First-principles data

crystal & symmetry & system & observed & functional & remark & result \\
\hline
O1 Sn1 & Pmn2$_{1}$ & 2D sheet, 2 layers & O1 Sn1 (P4/nmm): ionisation energy 4.65 eV (film, p-type, measured in air, photoelectron spectroscopy in air) & r2SCAN+rVV10 & - & IP 5.47 eV \\
S4 Se2 Sn3 & Cm & 2D sheet, 1 layer & - & HSE06@PBE & doubtful & IP 6.60 eV \\
Hf1 Pt1 Se4 & - & 2D sheet & - & HSE06 & - & E$_{vac}$ − E$_{CBM}$ 4.33 eV \\
Zn2SSe & R3m & - & - & HSE06 & - & computed direct gap E$_{g}$,dir 2.498 eV \\
O3 Y2 & R-3c & (0001) facet, 14.9 Å film & bulk O3 Y2 (cubic, Ia-3): band gap 5.6 eV & HSE06@PBE & - & computed electronic band gap 3.72 eV \\
Ge1 Hf1 N8 Sn4 & Pm & - & - & PET-OMat-S+D3(BJ) (machine-learned potential) & - & formation energy -0.16 eV atom⁻¹ \\
Hf1 N4 Ti3 & C2/m & - & - & optB88-vdW & - & cell volume per atom 10.1 Å^3/atom \\
HfMoSi2C4 & P3m1 & neutral Si vacancy (site 1 of 2), 32-atom cell & - & LAK & - & N(E) within ~0.4 eV of E$_{F}$ 0.297 states/eV per atom \\